Simulation summary

monoclinic ordered GaSe<sub>0.625</sub>S<sub>0.375</sub> [Cm, no. 8], -1.2% biaxial strain parallel to (100) | r2SCAN+D3(BJ) | lattice parameter along the a axis: 32.55 Å | b: 3.645 Å | lattice parameter c: 6.307 Å | ρ: 4.739 g/cm³ | average nearest-neighbor distance ⟨d<sub>NN</sub>⟩: 2.373 Å | smallest first-neighbour distance of sulfur: 2.324 Å